Calculated properties

PBEsol run on MnCu4In (F-43m), +3% strain along the [110] axis, no transverse cell relaxation (remark: without LO-TO splitting) finished: highest phonon wavenumber at q = 0 (without LO–TO splitting) = 327 cm-1
PBEsol run on Ta5MoCN5 (P3m1) finished: room-temperature resistivity = 40 μΩ cm
TPSS run on Sr2ZnIn3 (Cm), in the unit cell of Sr2MgIn3 finished: calculated electronic band gap = 0.0 eV
rev-vdW-DF2 run on WTiSe3Te (P3m1), -4.5% biaxial strain in the (0001) plane finished: density of states within about 0.4 eV of the Fermi energy = 0.430 states/eV per atom, strain energy per atom = 44.97 meV per atom, mean biaxial stress (tension positive) = -7.314 GPa
optB88-vdW run on RhCu2 (P-3m1) finished: atomic volume = 13 Å^3/atom
HSE06 run on Sr2PdPtBi2 (Pc) finished: lowest zone-center optical phonon frequency (negative if imaginary) = 31.12 cm-1
r2SCAN run on NaH2N (P21/m) finished: calculated electronic band gap = 2.7 eV
PET-OMAD-S (machine-learned potential) run on V3Cu (Cmmm) finished: Voigt–Reuss–Hill shear modulus = 53.43 GPa, aggregate Young's modulus Y (VRH) = 145.2 GPa, Poisson's ratio (Voigt–Reuss–Hill average) = 0.359, longitudinal wave speed c_L in a polycrystal = 5.810 km s⁻¹, transverse acoustic velocity v_T in polycrystalline form = 2.724 km s⁻¹, elastic Debye temperature θ_D = 393.6 K
PET-MAD-S 1.6 (machine-learned potential) run on Ca2CdNSb (P4/mmm) finished: atomic volume = 21 Å^3/atom
SCAN+rVV10 run on TiGe3C4 (R3m) finished: CBM effective mass = 0.67 m0
HSE06 run on ordered Ga0.25Al0.75P0.75As0.25 (P3m1) finished: calculated electronic band gap = 2.3 eV
r2SCAN run on RuGe2 (C2/m), -1% uniaxial strain parallel to [100] finished: density of states within about 0.2 eV of the Fermi energy = 0.207 states/eV per atom, strain energy per atom = 1.548 meV per atom, uniaxial stress (+ tensile, − compressive) = -3.016 GPa
PBEsol run on CsKAgSb (P21/m), biaxially strained by -1.2% in the (001) plane finished: atomic volume = 36 Å^3/atom
rMS-RPBEl run on AgBS2 (I-42d) finished: atomic volume = 16 Å^3/atom
r2SCAN+SOC run on Mg4RhAg (P4/mmm) finished: heat of formation = -0.3 eV/atom
r2SCAN run on RbTlInNbTe4 (I222), in the unit cell of CsTlInNbTe4 finished: ⟨d_NN⟩ = 2.965 Å, mean distance between the rubidium site and the 14 closest atoms = 4.089 Å